{"formula": "As vacancy in the interfacial region of pseudomorphic Al0.25Ga0.75As on GaAs(001)", "case": "5.0 Å into the Al0.25Ga0.75As from interface 1, at a site bonded to 1 Al + 3 Ga, Fermi level at the VBM of GaAs, against grey As", "xc": "HSE06 hybrid DFT", "remark": "one site in one model; includes a wider rearrangement of the stack; not converged with the cell's size; not checked against measurements", "formation energy (charge -2) [eV]": 5.63}
{"formula": "SiH3SiHSiH3 adsorbed on Co/Si-terminated CoSi(100) precovered with 3.2 Me-amd per nm²", "case": "1.56 nm² cell, Me-amd: N,N'-dimethylacetamidinate", "xc": "rev-vdW-DF2", "remark": "this method missed its lab check on clean surfaces; the layer has a lower arrangement that the search missed", "formation energy (against SiH4(g) and H2(g)) [eV]": 0.22}
{"formula": "(O2)_i in a-InZnO (In:Zn = 1:2)", "case": "at a site beside a void where it rests at charge 0 as a triplet O2 molecule, with O bonded to Zn at 2.25 Å, Zn at 2.41 Å, and O bonded to no metal, Fermi level at the conduction band minimum, against O2 gas", "xc": "DD-PBE0", "remark": "a learned potential made the glass; not checked against measurements, and a related check on crystals missed; without dispersion; one site in one model; includes a lasting rearrangement of the glass", "formation energy (charge -1) [eV]": 0.56}
{"formula": "Al(CH3)2* on Al/Sc-terminated Al3Sc(111) precovered with 5.2 I*/nm²", "case": "slab area 1.16 × 10⁻¹⁴ cm² per cell", "xc": "RPBE//rev-vdW-DF2", "remark": "the same calculation in rev-vdW-DF2 missed its lab check on clean surfaces; the layer rearranges into a higher form than its reference, and a lower one may exist", "formation energy (against Al(s), CH4(g) and H2(g)) [eV]": 1.62, "change in adsorption energy from the clean surface (positive if weaker) [eV]": 0.70}
{"formula": "TaF on Si-terminated TaSi2(10-12) with a preadsorbed SiCl density of 2.6 × 10¹⁴ cm⁻²", "case": "slab area 1.53 × 10⁻¹⁴ cm² per cell", "xc": "rev-vdW-DF2", "remark": "this method missed its lab check on clean surfaces", "formation energy (against Ta(s), HF(g) and H2(g)) [eV]": -2.08, "change in adsorption energy from the clean surface (positive if weaker) [eV]": -0.46}
{"formula": "Si on Ga's site near the interface of amorphous Al2O3 on amorphous InGaZnO4", "case": "0.3 Å into the amorphous InGaZnO4 from interface 2, at a site bonded to 5 O, Fermi level at the VBM of amorphous InGaZnO4, against Si and α-Ga", "xc": "HSE06 hybrid DFT", "remark": "one site in one model; not converged with the cell's size; an unsure charge correction; a hybrid's energy for a metal is a doubtful reference; not checked against measurements", "formation energy (charge +3) [eV]": -7.13}
{"formula": "N-for-O substitution in amorphous Ga-Zn oxide with 1 Ga to every 2 Zn", "case": "in place of an O atom that was bonded to Ga at 1.86 and 1.88 Å and Zn at 1.96 Å, Fermi level at the bottom of the conduction band, with 1/2 N2 and 1/2 O2 as references", "xc": "DD-PBE0", "remark": "a learned potential made the glass; not checked against measurements, and a related check on crystals missed; one site in one model", "formation energy (charge +1) [eV]": 6.64, "formation energy (charge -1) [eV]": 2.76}
{"formula": "a-In-Sn-O (In:Sn = 9:1) containing an H_i defect", "case": "mean over sites, Fermi level at the conduction band minimum, against ½H2", "xc": "DD-PBE0", "remark": "a learned potential made the glass; not checked against measurements", "formation energy (charge +1) [eV]": -1.00, "formation energy (charge -1, counting only the hydride at -1) [eV]": 1.49}
{"formula": "adsorbed H atom on PtSi(011) (setting b < a < c) with Si termination and a precoverage of 3.8 CH3 per nm²", "case": "slab area 1.58 × 10⁻¹⁴ cm² per cell", "xc": "RPBE//rev-vdW-DF2", "remark": "the same calculation in rev-vdW-DF2 missed its lab check on clean surfaces", "formation energy (against H2(g)) [eV]": -0.58, "change in adsorption energy from the clean surface (positive if weaker) [eV]": 0.01}
{"formula": "an interstitial N2 molecule in amorphous Ga-Zn oxide (Ga:Zn = 5:1)", "case": "at a site beside a void where it rests at charge 0 as an N2 molecule, with N bonded to no metal, and N bonded to no metal, Fermi level at the conduction band minimum, against N2 gas", "xc": "HSE06 hybrid DFT", "remark": "a learned potential made the glass; not checked against measurements; without dispersion; one site in one model", "formation energy (charge 0) [eV]": 1.60}
{"formula": "Si substituting for Ga near the Si3N4/GaN interfaces on both polar faces", "case": "1.5 Å into the GaN from interface 2, the N face, (000-1), of GaN against Si3N4, at a site bonded to 4 N, Fermi level at the VBM of GaN, against Si and α-Ga", "xc": "r2SCAN meta-GGA", "remark": "one site in one model; not checked against measurements", "formation energy (charge +1) [eV]": -3.04}
{"formula": "SiBr2CH3 adsorbed on Si-terminated Mo5Si3(110)", "xc": "RPBE//rev-vdW-DF2", "remark": "the same calculation in rev-vdW-DF2 missed its lab check", "formation energy (against CH4(g), SiH4(g), HBr(g) and H2(g)) [eV]": -1.21}
{"formula": "CHCHCC adsorbed on Rh(100)", "xc": "r2SCAN+rVV10//rev-vdW-DF2", "remark": "the same calculation in rev-vdW-DF2 missed its lab check", "formation energy (against CH4(g) and H2(g)) [eV]": 4.19}
{"formula": "O interstitial defect in the vicinity of the monoclinic ZrO2(001)/a-SiO2 interface", "case": "2.4 Å into the monoclinic ZrO2 from interface 1, bonded to 1 O at charge +2, bonded to 1 Si + 1 Zr at charge -2, Fermi level at the VBM of monoclinic ZrO2, against O2 molecules", "xc": "HSE06 hybrid DFT", "remark": "one site in one model; the defect moves or rebonds away from this site; not checked against measurements", "formation energy (charge +1) [eV]": -0.14, "formation energy (charge 0) [eV]": 0.93, "formation energy (charge -1) [eV]": 3.42, "formation energy (charge -2) [eV]": 5.43}
{"formula": "adsorbed CH3CCHC on Ir(100)", "xc": "optB88-vdW//rev-vdW-DF2", "remark": "the same calculation in rev-vdW-DF2 missed its lab check", "formation energy (against CH4(g) and H2(g)) [eV]": 3.08}
{"formula": "low-density a-InGaZnO4 containing one V_O, ρ = 4.75 g cm⁻³", "case": "mean over 5 sites with 1 In + 1 Ga + 1 Zn around the O site, Fermi level at the conduction band minimum, against ½O2", "xc": "HSE06 hybrid DFT", "remark": "a learned potential made the glass; not checked against measurements", "formation energy (charge +2) [eV]": 3.98}
{"formula": "adsorbed Pt(CH3)F5 on Pt(111)", "xc": "rev-vdW-DF2", "remark": "this method missed its lab check", "formation energy (against Pt(s), CH4(g), HF(g) and H2(g)) [eV]": 4.40}
{"formula": "atomic H adsorbed on Al-terminated NiAl(100)", "xc": "r2SCAN+rVV10//rev-vdW-DF2", "remark": "the same calculation in rev-vdW-DF2 missed its lab check", "formation energy (against H2(g)) [eV]": -0.58}
{"formula": "OH_ad on the Si termination of tetragonal WSi2(112) already bearing O adatoms at an areal density of 12.9 nm⁻²", "case": "slab area 1.24 × 10⁻¹⁴ cm² per cell", "xc": "optB88-vdW//rev-vdW-DF2", "remark": "the same calculation in rev-vdW-DF2 missed its lab check on clean surfaces; the surface itself rearranges; the layer rearranges into a higher form than its reference, and a lower one may exist; may include a further rebuilding of the surface", "formation energy (against H2O(g) and H2(g)) [eV]": -1.76, "change in adsorption energy from the clean surface (positive if weaker) [eV]": -0.31}
{"formula": "Ti(CH3C(CH3)O)* on Si/Ti-terminated Ti5Si3(0001)", "xc": "r2SCAN+rVV10//rev-vdW-DF2", "remark": "the same calculation in rev-vdW-DF2 missed its lab check; run without spin, with rev-vdW-DF2's change with spin added", "formation energy (against Ti(s), CH4(g), H2O(g) and H2(g)) [eV]": 0.27}
{"formula": "H_i close to the Si(111)–Si3N4 boundary", "case": "1.3 Å into the amorphous Si3N4 from interface 2, bonded to 1 N at charge +1, bonded to 1 N at charge -1, Fermi level at the VBM of Si, against H2 molecules", "xc": "HISS", "remark": "one site in one model; its rebonding leaves an atom further out short of a bond; the H stays a proton, with its electrons on the stack's own atoms; not converged with the cell's size; not checked against measurements", "formation energy (charge -1) [eV]": 1.86}
{"formula": "Hf(CH3OH)(MeCp)2(NH) adsorbed on Hf/N-terminated HfN(100)", "xc": "RPBE//rev-vdW-DF2", "remark": "the same calculation in rev-vdW-DF2 missed its lab check; a pose with a barely broken bond is lower; some starts fell apart, so it may be short-lived", "formation energy (against Hf(s), CH4(g), H2O(g), NH3(g) and H2(g)) [eV]": 14.46}
{"formula": "interstitial H near the interface of SiO2 on relaxed Si0.25Ge0.75(001)", "case": "1.8 Å into the Si0.25Ge0.75 from interface 2, bonded to 1 Ge + 1 Si at charge +1, bonded to 1 Si at charge -1, Fermi level at the VBM of Si0.25Ge0.75, against H2 molecules", "xc": "HSE06 hybrid DFT", "remark": "one site in one model; not checked against measurements", "formation energy (charge +1) [eV]": 0.81, "formation energy (charge 0) [eV]": 1.04, "formation energy (charge -1) [eV]": 1.13}
{"formula": "Ga-site vacancy close to the SiO2/GaN(1-100) interface", "case": "6.2 Å into the GaN from interface 2, at a site bonded to 4 N, Fermi level at the VBM of GaN, against α-Ga", "xc": "HSE06 hybrid DFT", "remark": "one site in one model; the defect moves or rebonds away from this site; a hybrid's energy for a metal is a doubtful reference; not checked against measurements", "formation energy (charge +3) [eV]": 5.40, "formation energy (charge +2) [eV]": 6.01}